Computed values

orthorhombic K₂PtSb₂ (100) surface [Cmcm], 6.9-Å-thick slab by mBEEF -> CBM depth below vacuum 1.85 eV
ZnSe [P42/mnm], (100) surface, 10.3 Å film by DFT-LDA -> CBM depth below vacuum 4.08 eV; vs experiment: ZnSe (F-43m): electron affinity 3.9 eV
orthorhombic Ta₃O₇F (010) surface [Cmmm], 5.3-Å-thick slab by r2SCAN meta-GGA -> CBM depth below vacuum 3.25 eV
monoclinic ordered Sn₀.₅Ge₀.₅ (001) surface [P2₁], H-passivated thin film, t = 15.1 Å by HISS -> CBM depth below vacuum 4.05 eV